DFT results

Calculations on AlPd₂Y (P6₃/mmc) with the RPA on formation and cohesion (on r²SCAN's orbitals) yield a cohesive energy by the RPA of 4.65 eV per atom and a formation energy by the RPA of -0.99 eV per atom.

Calculations on NaAlSe2 (I4/mcm) with HSE yield a calculated band gap of 3.21 eV.

With r²SCAN, we obtain for Cu₈HfMg₃ (P3m1) a net moment of 0.00 μB/atom.

Calculations on CdCu₂SiTe₂Se₂ (Fmm2) with r²SCAN yield a net moment of 0.00 μB/atom.

Calculations on silicon monoselenide (Pnma) with r²SCAN+rVV10 yield an energy of formation of 0.03 eV/atom.

Calculations on fluorite-type radium fluoride with HSE yield a calculated least direct gap of 8.08 eV.

Calculations on the (100) surface of B2 magnesia with r²SCAN yield a work function of 1.95 eV. As measured, MgO (Fm-3m) has a work function of 4.4 eV.

With r²SCAN+rVV10, we obtain for Pb4Ti2Sb2O13 (Imm2) a density of 8.12 g/cm³, an energy above competing phases of -30 meV/atom and a cohesive energy of 5.18 eV/atom.